{"formula": "tetragonal RbLiZn₂O₃(310) surface", "sg": "P4₂/mnm, tetragonal", "xc": "r²SCAN+rVV10", "surface energy [J/m2]": 0.98}
{"formula": "tetragonal BaZnAsF(100) surface", "sg": "P4/nmm, tetragonal", "xc": "DFT-r2SCAN", "surface energy [J/m2]": 0.64}
{"formula": "PrFe2GeC", "sg": "Cmcm", "case": "(111) surface", "xc": "DFT-r2SCAN", "surface energy [J/m2]": 1.66}
{"formula": "trigonal Ge₂As₂Te₅(0001) surface", "sg": "P3̄m1, trigonal", "xc": "r²SCAN+rVV10", "surface energy [J/m2]": 0.17}
{"formula": "hexagonal Ti₃PbC₂(0001) surface", "sg": "P6₃/mmc, hexagonal", "xc": "DFT-r2SCAN", "surface energy [J/m2]": 1.32}
{"formula": "tetragonal Sr₄As₂S(001) surface", "sg": "I4̄2d, tetragonal", "xc": "DFT-r2SCAN", "remark": "may be polar", "surface energy [J/m2]": 0.73}
{"formula": "tetragonal Eu₂H₅(001) surface", "sg": "I4₁/amd, tetragonal", "xc": "DFT-r2SCAN", "surface energy [J/m2]": 0.66}
{"formula": "C14 YMg₂(0001) surface", "sg": "P6₃/mmc, hexagonal", "xc": "DFT-r2SCAN", "surface energy [J/m2]": 1.01}
{"formula": "hexagonal MoRu₃(101̄0) surface", "sg": "P6̄m2, hexagonal", "xc": "DFT (LDA)", "surface energy [J/m2]": 3.17}
{"formula": "hexagonal titanium diberyllide (TiBe₂)", "sg": "P6/mmm, hexagonal", "case": "(0001) surface", "xc": "r²SCAN+rVV10", "surface energy [J/m2]": 2.71}
{"formula": "orthorhombic Ti₄MoCo(130) surface", "sg": "Cmmm, orthorhombic", "xc": "DFT-r2SCAN", "surface energy [J/m2]": 2.08}
{"formula": "Ti2Si", "sg": "I4/mcm", "case": "(321) surface", "xc": "DFT (LDA)", "surface energy [J/m2]": 2.70}
{"formula": "orthorhombic Cu₅Al₃(010) surface", "sg": "Cmmm, orthorhombic", "xc": "DFT-r2SCAN", "surface energy [J/m2]": 1.44}
{"formula": "tetragonal Tl₃HgBr₅(111) surface", "sg": "I4/mcm, tetragonal", "xc": "DFT-r2SCAN", "surface energy [J/m2]": 0.12}
{"formula": "rhombohedral Fe₄Rh₃(101̄7) surface", "sg": "R3̄m, rhombohedral", "xc": "DFT-r2SCAN", "surface energy [J/m2]": 2.20}
{"formula": "orthorhombic Sc₃Ga₂Ge₃(021) surface", "sg": "Cmcm, orthorhombic", "xc": "DFT-r2SCAN", "surface energy [J/m2]": 0.98}
{"formula": "monoclinic AuSi₁₅B₈P₈(001) surface", "sg": "C2, monoclinic", "xc": "DFT-r2SCAN", "surface energy [J/m2]": 1.36}
{"formula": "monoclinic Ti₂CuSi₂(112) surface", "sg": "C2/m, monoclinic", "xc": "DFT-r2SCAN", "surface energy [J/m2]": 1.88}
{"formula": "orthorhombic Ba₂F₅(130) surface", "sg": "Ibam, orthorhombic", "xc": "r²SCAN+rVV10", "surface energy [J/m2]": 0.52}
{"formula": "monoclinic Ni₈ZnSi₂(511̄) surface", "sg": "C2/m, monoclinic", "case": "spin-paired calculation", "xc": "DFT-r2SCAN", "surface energy [J/m2]": 1.86}
{"formula": "Ca2GaSbO6", "sg": "R-3", "case": "(02-21) surface", "xc": "DFT-r2SCAN", "remark": "may be polar", "surface energy [J/m2]": 1.43}
{"formula": "rhombohedral ZnScGaO₄(112̄0) surface", "sg": "R3m, rhombohedral", "xc": "DFT-r2SCAN", "surface energy [J/m2]": 1.27}
{"formula": "hexagonal Zr₂Fe₁₂P₇(123̄0) surface", "sg": "P6̄, hexagonal", "xc": "DFT-r2SCAN", "surface energy [J/m2]": 2.05}
{"formula": "hexagonal CaZnGe(0001) surface", "sg": "P6₃/mmc, hexagonal", "xc": "DFT-r2SCAN", "surface energy [J/m2]": 0.92}
{"formula": "orthorhombic cesium molybdate(100) surface", "xc": "r²SCAN+rVV10", "surface energy [J/m2]": 0.38}
{"formula": "cubic Zr₆Rh₇Ga₁₆(111) surface", "sg": "Fm3̄m, cubic", "xc": "DFT-PBEsol", "surface energy [J/m2]": 1.68}
{"formula": "AgAsSe", "sg": "Pnma", "case": "(100) surface", "xc": "r²SCAN+rVV10", "surface energy [J/m2]": 0.37}
{"formula": "hexagonal CePt₄B(101̄3) surface", "sg": "P6/mmm, hexagonal", "xc": "DFT-r2SCAN", "surface energy [J/m2]": 1.64}
{"formula": "orthorhombic BaCu₂S₂(012) surface", "xc": "r²SCAN+rVV10", "surface energy [J/m2]": 0.77}
{"formula": "tetragonal indium vanadate (InVO₄)", "sg": "I4₁/amd, tetragonal", "case": "(100) surface", "xc": "DFT-r2SCAN", "surface energy [J/m2]": 0.50}
{"formula": "tetragonal ScZr₄Te₄(110) surface", "sg": "I4/m, tetragonal", "xc": "r²SCAN+rVV10", "surface energy [J/m2]": 0.71}
{"formula": "hexagonal Ta₄Cu₃(112̄2) surface", "sg": "P6/mmm, hexagonal", "xc": "DFT-r2SCAN", "surface energy [J/m2]": 2.61}